First-principles data

- Fe2 Ga3 (space group P-3m1, #164), (0001) surface plane, 19.5 Å film: DFT-HSE06 net magnetization 1.06 μ_B/atom
- CaHgBr2 (space group R-3m), (11-20) surface, 6.2 Å film: r2SCAN+SOC (remark: doubtful: it includes the strain energy of another functional's geometry) E<sub>surf</sub> 0.21 J/m2
- C1 Cr1 N1 Nb1 (space group R3m, #160), (11-20) surface plane, 6.1 Å film: DFT-HSE06 (remark: doubtful: it includes the strain energy of another functional's geometry) E<sub>surf</sub> 3.69 J/m2
- Co3Cu2Al8 (space group Cmmm), Fe substituting for Co (8-fold site), 1 in 6: DFT-PBEsol density of states N(E) averaged over approximately E<sub>F</sub> ± 0.4 eV 0.437 states/eV per atom
- Ga5 In2 P3 Sb4 (space group R3m, #160): PET-MAD-S 1.6 (machine-learned potential) E<sub>f</sub> -0.29 eV per atom
- As1 Hf1 Rh1 (space group P-62m, #189), (10-10) surface plane, 17.2 Å film: DFT-HSE06 (remark: doubtful: it includes the strain energy of another functional's geometry) E<sub>surf</sub> 2.06 J/m2
- AlB2-type ZrB<sub>2</sub>, Sb<sub>Zr</sub> defect, 6.25% Sb: DFT-PBEsol density of states N(E) averaged over approximately E<sub>F</sub> ± 0.4 eV 0.115 states/eV per atom
- MnFe3Co2 (space group Cmmm): vdW-DF-cx net magnetization 2.19 μ_B/atom
- MgPSe3, sheet: SCAN+rVV10 VBM depth below vacuum 6.28 eV
- Be1 P2 (space group C2/c, #15), Al<sub>P</sub> defect (site 1 of 5), 1 in 16: vdW-DF2 (remark: doubtful: it includes the strain energy of another functional's geometry) energy of substitution 1.60 eV
- Ba1 Pt3 (space group R-3m, #166), Sr<sub>Ba</sub> defect, 1 in 8: DFT-r2SCAN energy of substitution 0.19 eV
- Ca3MgPd8 (space group R3m), Hf substituting for Ca (next to 3 Ca, 1 Mg and 12 Pd), 1 in 12: DFT-HSE06 (remark: doubtful: it includes the strain energy of another functional's geometry) energy of substitution 0.84 eV
- C1 Ga3 P3 Si1 (space group Pm, #6): PET-OMat-S (machine-learned potential) Voigt–Reuss–Hill shear modulus 61.48 GPa, VRH Young's modulus 151.1 GPa, highest zone-center phonon frequency of the computed cell 567.0 cm⁻¹, Voigt-Reuss-Hill Poisson ratio ν<sub>VRH</sub> 0.229, H<sub>V</sub> (empirical estimate) 9.283 GPa, speed of sound (longitudinal, polycrystalline) 6.598 km s⁻¹
- Ga2 Ir2 La1 (space group I4/mmm, #139), Ge<sub>Ga</sub> defect, 1 in 10: SG4 density of states N(E) averaged over approximately E<sub>F</sub> ± 0.4 eV 0.452 states/eV per atom
- Ba2 Ni1 O4 (space group I4/mmm, #139): MACE-MPA-0 (machine-learned potential) cell volume per atom 15.5 Å^3/atom
- HfAgGe2 (space group P4/nmm), (101) surface, 3.6 Å film: DFT-PBEsol E<sub>surf</sub> 1.52 J/m2
- Ag1 Pt1 W1 (space group P4/nmm, #129): EAM (force field) cell volume per atom 16.4 Å^3/atom
- Sc8Te9Se3 (space group Pm): r2SCAN0 calculated bandgap 1.45 eV
- Li3 O3 P1 S1 (space group Cm, #8): DFT-r2SCAN (remark: doubtful: the cell and its end members may not have kept one structure) ΔH<sub>mix</sub> relative to Li<sub>3</sub>PO<sub>4</sub> (I-42m) and Li<sub>3</sub>PS<sub>4</sub> (I-42m) 65.85 meV per atom
- Au1 Cs1 Se2 Te1 (space group C2/c, #15): DFT (LDA) (remark: doubtful) directionally averaged hole effective mass (harmonic mean) 1.486 m_0
- Ge1 Ir1 P1 (space group Pmn2<sub>1</sub>, #31), (100) surface plane, 10.1 Å film: PET-OMat-S (machine-learned potential) E<sub>surf</sub> 1.41 J/m2
- Ag2AuVS4 (space group I-42m): DFT-PBEsol lowest zone-centre optic mode frequency (negative when imaginary) 12.79 cm⁻¹
- ZnGeO<sub>3</sub> ilmenite, Sn<sub>Zn</sub> defect, 1 in 8: DFT (LDA) (remark: doubtful: it includes the strain energy of another functional's geometry) energy of substitution 2.41 eV
- Ca1 La2 Pd1, (100)-cut slab, about 11 Å thick (on the ordered crystal's own axes), with Mg for the outermost Ca: DFT-PBEsol calculated bandgap 0.00 eV